Calculated properties

[PET-OMat-S (machine-learned potential)] HfMoNiSi2 (space group I-4m2) (remark: without LO-TO splitting): highest-frequency Γ mode without LO–TO splitting = 492 cm^-1